- h-boron nitride (space group P6_3/mmc), substitutional magnesium impurity at the boron site, at the measured lattice, charge 0, spin 1/2, about C1 symmetry, nucleus: B with 3 N at 1.43 to 1.45 Å, 1.43 Å from the atom with the most spin: HSE (remark: in a test radical the isotropic part was over 25% off the all-electron value) isotropic hyperfine parameter a for ¹¹B -11.5 MHz, A_dip(¹¹B) (A∥ = A_iso + 2A_dip) 5.08 MHz